Simulation summary

Q: What does PBE+D3(BJ) give for ZrPtS4 (#10)?
A: The electron band mass is 0.46 m₀.

Q: What does PBE give for RbAg3O2 (P-3m1)?
A: The electron band mass is 1.56 m₀.

Q: What does vdW-DF-cx give for Ba4Zr3SnO12 (#123) ((001) biaxial strain, ε = -1%)?
A: The electron band mass is 0.57 m₀.

Q: What does PBE give for Cu2InGaS4 (#82) (remark: doubtful: the gap is so narrow that the bands may be inverted)?
A: The electron band mass is 0.07 m₀.

Task: estimate the LDA result for SnZnSSe (#160) (remark: doubtful: the gap is so narrow that the bands may be inverted).
Answer: electron band mass 0.34 m₀

Q: What does PBEsol give for Mg2Cd3Zn3O8 (P3m1) (+2.4% biaxial strain in the (11-20) plane, other dimensions held) (remark: doubtful: the gap is so narrow that the bands may be inverted)?
A: The electron band mass is 0.11 m₀.

Q: What does PBE+D3(BJ) give for AsSbSe2Te (#160) (remark: doubtful: the gap is so narrow that the bands may be inverted)?
A: The electron band mass is 0.19 m₀.

Task: estimate the PBEsol result for Ge3SiO8 (#12).
Answer: electron band mass 0.29 m₀

Task: estimate the PBEsol result for pyrochlore lutetium hafnate (#227).
Answer: electron band mass 0.52 m₀

Task: estimate the PBE result for X1-LSO (-2.25% biaxial strain parallel to (001), zero out-of-plane strain).
Answer: electron band mass 0.51 m₀

Task: estimate the r2SCAN result for InGaO3 (#12) (P = 8 GPa).
Answer: electron band mass 0.23 m₀

Task: estimate the PBEsol result for LiNbO2 (P63/mmc) (+3% biaxial strain in the (0001) plane, other dimensions held) (remark: doubtful).
Answer: electron band mass 0.69 m₀

Task: estimate the MS2 result for AlB3N3Sb (#44).
Answer: electron band mass 0.55 m₀

Task: estimate the PBE+D3 result for CaSrF2I2 (#166).
Answer: electron band mass 0.79 m₀

Task: estimate the PBEsol result for SrCaHf2O6 (#225).
Answer: electron band mass 0.48 m₀

Task: estimate the LDA result for Sr2HfTiO6 (#38) ((001) biaxial strain, ε = +2%) (remark: doubtful).
Answer: electron band mass 2.11 m₀

Task: estimate the PBEsol result for theta-alumina (+4.5% shear, axes [010] and [100]).
Answer: electron band mass 0.38 m₀

Q: What does LDA give for Ba3SrTe4 (#221) (-2% axial strain in the [110] direction)?
A: The electron band mass is 0.29 m₀.

Task: estimate the PBE result for MgZnPI (P3m1).
Answer: electron band mass 0.20 m₀

Task: estimate the PBEsol result for SrCaZr2O6 (#121).
Answer: electron band mass 0.91 m₀

Task: estimate the PBEsol result for aluminum nitride (-0.5% axial strain in the [0001] direction).
Answer: electron band mass 0.30 m₀

Task: estimate the LDA result for LaYAl2O6 (#155).
Answer: electron band mass 1.25 m₀

Task: estimate the PBEsol result for CdMg4S5 (#160).
Answer: electron band mass 0.24 m₀

Task: estimate the r2SCAN result for SnGe3TeSe3 (Pm) (remark: doubtful).
Answer: electron band mass 0.27 m₀